Computed values

When Y2MgCd3As2Se4 (Cm) is calculated with r²SCAN+rVV10, the net moment is 0.00 μB per atom.
We ran DFT-r2SCAN on zirconium cobalt arsenide (Zr16Co2As17) (R-3m, #166) and found that its net moment is 0.00 μB per atom.
We ran DFT-r2SCAN on Ca2YAl3Hf2O12 (I41/acd) and found that its net moment is 0.00 μB per atom.
When Sr2Ge4TeO12 (P4/nbm, #125) is calculated with DFT-r2SCAN, the net moment is 0.00 μB per atom.
When BaV(PO4)2 (C2/m, #12) is calculated with r²SCAN+U, the net moment is 0.00 μB per atom.
When Pr4Ni25 (P6/mmm) is calculated with DFT-r2SCAN (remark: 4f moments left out), the net moment is 0.39 μB per atom.
When manganese gold aluminum oxide (MnAuAlO4) (P2/c, #13) is calculated with r²SCAN+U (remark: the magnetic order is undecided), the net moment is 0.43 μB per atom.
When Cu3Ni16O19 (R3) is calculated with r²SCAN+U, the net moment is 0.00 μB per atom.